compound	symmetry	case	functional	result
N<sub>5</sub>Ta<sub>2</sub>W<sub>3</sub>	P-6m2	-	HSE06 hybrid DFT	density of states N(E) averaged over approximately E<sub>F</sub> ± 0.2 eV 0.347 states/eV per atom
HfTiTe4	P2/m	at 1.5 GPa	DFT-LDA	density of states N(E) averaged over approximately E<sub>F</sub> ± 0.2 eV 0.390 states/eV per atom
L12 NbRh<sub>3</sub>	-	-2% biaxial strain in the (111) plane	DFT-LDA	density of states N(E) averaged over approximately E<sub>F</sub> ± 0.2 eV 0.548 states/eV per atom; Fermi-surface average of v<sub>F</sub> 5.378 10⁵ m/s
NiRh<sub>5</sub>	P4/mmm	-	PBEsol+SOC	density of states N(E) averaged over approximately E<sub>F</sub> ± 0.2 eV 1.454 states/eV per atom
AlLa<sub>2</sub>OSr	P4/mmm	-	DFT (PBEsol)	density of states N(E) averaged over approximately E<sub>F</sub> ± 0.2 eV 0.499 states/eV per atom; shear modulus (VRH average) 39.49 GPa; modulus of elasticity (Hill average) 97.85 GPa; elastic stiffness c11 128.0 GPa; elastic stiffness c12 40.39 GPa; elastic stiffness c13 30.79 GPa
Se<sub>4</sub>Sn<sub>2</sub>Te<sub>2</sub>Ti	C2/m	at 3 GPa	optB86b-vdW	density of states N(E) averaged over approximately E<sub>F</sub> ± 0.2 eV 0.416 states/eV per atom
SrBiAs	Cmcm	-	DFT-LDA	density of states N(E) averaged over approximately E<sub>F</sub> ± 0.2 eV 0.375 states/eV per atom
CuPd<sub>2</sub>Zr	I4/mmm	-	HSE06 hybrid DFT	density of states N(E) averaged over approximately E<sub>F</sub> ± 0.2 eV 0.334 states/eV per atom; Fermi-surface average of v<sub>F</sub> 6.162 10⁵ m/s
NbW	P2<sub>1</sub>/m	on the lattice of TaNb	SCAN+rVV10	density of states N(E) averaged over approximately E<sub>F</sub> ± 0.2 eV 0.742 states/eV per atom; Fermi-surface average of v<sub>F</sub> 5.666 10⁵ m/s
TiIr	Cmcm	on the lattice of VIr	AM05	density of states N(E) averaged over approximately E<sub>F</sub> ± 0.2 eV 0.835 states/eV per atom
Ta3Ru	Pm-3n	-	r2SCAN meta-GGA	density of states N(E) averaged over approximately E<sub>F</sub> ± 0.2 eV 0.572 states/eV per atom; energy difference ΔE with respect to the P4/mmm phase 12.75 meV atom⁻¹
B<sub>3</sub>V<sub>2</sub>	Cmcm	-	r2SCAN meta-GGA	density of states N(E) averaged over approximately E<sub>F</sub> ± 0.2 eV 0.378 states/eV per atom